1. CdPb2O2At2 (C2/m): r2SCAN shifted to the HSE06 gap + spin-orbit coupling refractive index at 589 nm (nearly perpendicular to the ab plane) 2.83, refractive index at 589 nm (along b) 3.14, refractive index at 589 nm (at 4° from a) 3.50
2. Fe7O4(PO4)4 (P-1): r2SCAN+U shifted to the HSE06 gap refractive index at 589 nm (at 46° from c) 1.37, refractive index at 589 nm (at 44° from c) 1.96, refractive index at 589 nm (at 24° from a) 2.15
3. SnVF4 (C2/c): r2SCAN+U shifted to the HSE06 gap refractive index at 589 nm (along b) 1.82, refractive index at 589 nm (at 59° from c) 1.83, refractive index at 589 nm (at 24° from a) 1.86
4. K2ZnCr2O8·2H2O (C2/c): r2SCAN shifted to the HSE06 gap refractive index at 589 nm (at 44° from c) 1.89, refractive index at 589 nm (along b) 1.97, refractive index at 589 nm (at 17° from a) 1.98
5. NaCa2AcO4 (I4/mmm): r2SCAN shifted to the HSE06 gap + spin-orbit coupling refractive index at 589 nm (across c) 1.87, refractive index at 589 nm (along c) 1.88
6. GaBr2 (Pnna): r2SCAN+rVV10 shifted to the HSE06 gap refractive index at 589 nm (along a) 2.13, refractive index at 589 nm (along b) 2.09, refractive index at 589 nm (along c) 2.09
7. NaMoSbO5 (P21/c): r2SCAN shifted to the HSE06 gap refractive index at 589 nm (at 11° from c) 2.02, refractive index at 589 nm (along b) 2.04, refractive index at 589 nm (at 23° from a) 2.05
8. Sr2AgCuS2F2 (P-4m2): r2SCAN shifted to the HSE06 gap refractive index at 589 nm (across c) 2.33, refractive index at 589 nm (along c) 2.24
9. Rb2KUSe4 (P2/m): r2SCAN+rVV10 shifted to the HSE06 gap refractive index at 589 nm (at 51° from c) 2.23, refractive index at 589 nm (at 33° from a) 2.49, refractive index at 589 nm (along b) 2.65
10. LiNiSnO4 (Imma): r2SCAN+U shifted to the HSE06 gap refractive index at 589 nm (along a) 2.46, refractive index at 589 nm (along b) 2.36, refractive index at 589 nm (along c) 2.28
11. Mg2CrTa2O8 (P-1): r2SCAN+U shifted to the HSE06 gap refractive index at 589 nm (at 28° from c) 2.03, refractive index at 589 nm (at 17° from a) 2.06, refractive index at 589 nm (at 46° from b) 2.14
12. ZnMnF5 (C2/c): r2SCAN+U shifted to the HSE06 gap refractive index at 589 nm (along c) 1.48, refractive index at 589 nm (along b) 1.59, refractive index at 589 nm (perpendicular to the bc plane) 1.65
13. Er7FeI12 (R-3): r2SCAN+rVV10 shifted to the HSE06 gap refractive index at 589 nm (across c) 2.83, refractive index at 589 nm (along c) 2.77
14. Cs2H2Te (C2/c): r2SCAN+rVV10 shifted to the HSE06 gap refractive index at 589 nm (at 21° from c) 2.02, refractive index at 589 nm (along b) 2.05, refractive index at 589 nm (at 41° from a) 2.05
15. chalcopyrite In0.5Ga0.5P (I-42d): r2SCAN shifted to the HSE06 gap refractive index at 589 nm (across c) 3.44, refractive index at 589 nm (along c) 3.43
16. KCd(CO3)F (P-6c2): r2SCAN shifted to the HSE06 gap refractive index at 589 nm (across c) 1.64, refractive index at 589 nm (along c) 1.52